LuYO2(O2) (Cm, No. 8) by GW (G0W0 from r2SCAN) => theoretical lowest direct bandgap 6.70 eV, theoretical E_gap with SO coupling 6.54 eV, theoretical direct gap Eg,dir with spin-orbit coupling included 6.64 eV
NbV3O8 (Cm) by r2SCAN+U => entropy of lattice vibrations at 50 K 7 J/(mol K)